Simulation summary

formula; system; theory; remark; (+1/0) charge transition level above the VBM of amorphous Y2O3 [eV]; (+1/0) charge transition level below the CBM of amorphous Y2O3 [eV]; (+1/0) charge transition level above the VBM of amorphous SiO2 [eV]; (+1/0) charge transition level below the CBM of amorphous SiO2 [eV]
oxygen vacancy near the a-Y2O3/a-SiO2 interface; 4.3 Å into the amorphous SiO2 from interface 1, at a site bonded to 2 Si; HSE06; "one site in one model; a metastable level; this method missed its lab check"; 0.50; 4.65; 1.92; 5.55